Simulation summary

the iron cobalt silicide Fe6CoSi [P4/mmm] was studied in r²SCAN, where its magnetisation μ0M in r2SCAN equals 2.17 T, its self-consistent anisotropy field in r2SCAN equals 0.3 T, its self-consistent bound on the energy product in r2SCAN equals 491 kJ/m³ and its self-consistent magnetic hardness κ in r2SCAN equals 0.28.